DFT results

CdSnO3 (R32); PBEsol (remark: doubtful); mean high-frequency relative permittivity: 5.377; direction-averaged n(0): 2.319